Simulation summary

formula & space group & system & functional & result \\
\hline
CoAs2O4 & P42/mbc & - & PBEsol+DMFT at 600 K & proportion of the DMFT states at the poorer bandgap edge belonging to one kind of magnetic ion 0.00 % \\
CaNi$_{2}$Ge$_{2}$ & I4/mmm, no. 139 & - & r²SCAN & E$_{f}$ -0.56 eV per atom \\
Li$_{5}$PS & P4/mmm, no. 123 & - & AFQMC on cohesion (with the RPA's size correction) & AFQMC cohesive energy 3.18 eV per atom; proportion of the cohesion energy arising from correlation effects 36 % \\
GdNi2B2 & I4/mmm & double counting: fixed, bands: r2scan, kelvin: 600 & r2SCAN+DMFT at 600 K with a fixed double counting, paramagnetic & PM-state E$_{gap}$ (DMFT) 0.0 eV; mass enhancement m*/m from DFT+DMFT 1.12; maximum persistent local moment μ$_{loc}$ (one Cartesian component, paramagnetic DMFT) 0.07 μB; maximum instantaneous local moment along a single axis (DMFT) 1.06 μB \\
K$_{2}$LiSb & Cmcm, no. 63 & - & diffusion Monte Carlo on cohesion (with LDA's fixed nodes, against r2SCAN+rVV10) & change in cohesive energy on going from DFT to diffusion QMC -0.09 eV per atom \\
Hf5Ge3 & P63/mcm & - & r²SCAN & bulk modulus K 141 GPa \\
LaPt$_{2}$Ga$_{5}$ & Immm, no. 71 & - & r²SCAN & volume 18.6 A^3/atom \\
Ti$_{3}$Sn$_{7}$O$_{20}$ & Cmmm, no. 65 & - & a photovoltaic cell's simulation (drift-diffusion, with HSE06's gap and AMSET on r2SCAN's bands) & laser power converter efficiency at a wavelength of 405 nm 0.00 % \\